Compound	Space group	Functional	Wavenumber of the most intense infrared band (HSE06) [cm^-1]	Integrated molar absorption coefficient of the strongest IR line at the HSE06 level [km/mol per formula unit]	Volume-normalised total infrared band strength at the HSE06 level [km/mol per Å³]	Relative contribution of the most intense peak to the total infrared intensity at the HSE06 level [%]	Highest Γ-point phonon frequency without LO–TO splitting (HSE06) [cm^-1]
Ba3Fe2O6	I4/mmm	HSE06	233	5781	53.14	64	619